Formula  System  Method  Al effective coordination number  Average length of bonds to Al [Å]  Sc effective coordination number  Average length of bonds to Sc [Å]  Y effective coordination number  Average length of bonds to Y [Å]
zb-Al$_{0.75}$Sc$_{0.25}$N:Y with Y on 16.7% of cation sites  stress-free, one quasi-random Al28Sc12Y8N48 cell  r²SCAN+rVV10  4.0  1.924  4.0  2.079  4.0  2.218